GGA-PBE predicts that ordered Cs0.5Rb0.5Cl [#123] ((001) in-plane biaxial strain of +2%) (remark: doubtful) has a mh* (harmonic average over directions) of 1.753 m0.
r2SCAN+rVV10 gives Hf2SnSiO8 [#119] (remark: doubtful) a mh* (harmonic average over directions) of 1.473 m0.
GGA-PBEsol predicts that NiMnO3 [#146] has a mh* (harmonic average over directions) of 2.467 m0 and a maximum local spin moment of 2.771 μB. Experimentally, NiMnO3 (R-3) has an ordered moment of 2.2 μB (for Mn, neutron diffraction).
GGA-PBEsol predicts that low kalsilite (KAlSiO4) ((11-20) in-plane biaxial strain of -3%) (remark: doubtful) has a mh* (harmonic average over directions) of 2.038 m0.
GGA-PBE predicts that Cs4HFBr2 [#65] ((010) biaxial strain, ε∥ = -3.6%, ε⊥ = 0) (remark: doubtful) has a mh* (harmonic average over directions) of 5.646 m0.
r²SCAN gives BaMgHfZrO6 [I-4] a mh* (harmonic average over directions) of 1.304 m0.
LAK predicts that layered perovskite Sr2TiO4 ((110) in-plane biaxial strain of +2%) (remark: doubtful) has a mh* (harmonic average over directions) of 1.590 m0.
GGA-PBE predicts that SnC [#156] has a mh* (harmonic average over directions) of 0.208 m0.
rVV10 gives MnBr2 [#12] (remark: doubtful) a mh* (harmonic average over directions) of 1.424 m0.
GGA-PBEsol gives Ta2O5 [#55] (shear strain of +1.12% between the [010] and [100] directions) (remark: doubtful) a mh* (harmonic average over directions) of 5.091 m0.
PBE+D3(BJ) predicts that ordered Ge1.5Si1.5N4 [#166] ((0001) biaxial strain, ε∥ = +1.5%, ε⊥ = 0) has a mh* (harmonic average over directions) of 0.861 m0, a strain-induced change in total energy of 8.485 meV/atom and a mean biaxial stress (tension positive) of 9.758 GPa.
GGA-PBEsol predicts that Sc3InAl3N7 [#107] (shear strain of +6.75% between the [110] and [001] directions) (remark: doubtful: the gap is so narrow that the bands may be inverted) has a mh* (harmonic average over directions) of 0.527 m0.
GGA-PBE predicts that GaAlN2 [Cm] (+1% biaxial strain in the (001) plane) has a mh* (harmonic average over directions) of 0.570 m0, a strain-induced change in total energy of 2.368 meV/atom and a mean biaxial stress (tension positive) of 3.457 GPa.
GGA-PBEsol predicts that Zr3GeO8 [P-4m2] has a mh* (harmonic average over directions) of 1.280 m0.
GGA-PBEsol gives HfGe2TiO8 [#12] ((010) in-plane biaxial strain of -2%) a mh* (harmonic average over directions) of 1.609 m0, a strain-induced change in total energy of 11.14 meV/atom and a mean biaxial stress (tension positive) of -8.398 GPa.
GGA-PBE gives orthorhombic CdSnO3 a mh* (harmonic average over directions) of 1.983 m0.
r²SCAN predicts that ZrGeSiO6 [P2] (at 5 GPa) (remark: doubtful) has a mh* (harmonic average over directions) of 2.668 m0.
r²SCAN gives CsAsBr4 [Cmmm] (remark: doubtful) a mh* (harmonic average over directions) of 1.534 m0.
r²SCAN predicts that Sc3YAl2N6 [Cm] has a mh* (harmonic average over directions) of 0.940 m0.
rev-vdW-DF2 predicts that CdSnCl4 [#12] has a mh* (harmonic average over directions) of 1.669 m0.
RPBE predicts that PbTiO3 [#38] has a mh* (harmonic average over directions) of 0.533 m0.
LDA gives a sheet of Sb2Se2Te (+1.6% biaxial strain in its plane) a mh* (harmonic average over directions) of 0.477 m0, a strain-induced change in total energy of 3.950 meV/atom and a mean in-plane stress (σxx + σyy)/2 (negative in compression) of 1.406 N/m.
GLLB-SC gives BeCd2HgS4 [Pmm2] (remark: doubtful) a mh* (harmonic average over directions) of 0.477 m0.
r²SCAN predicts that GeSi2O6 [C222] (-0.5% uniaxial strain along [001]) (remark: doubtful) has a mh* (harmonic average over directions) of 2.780 m0.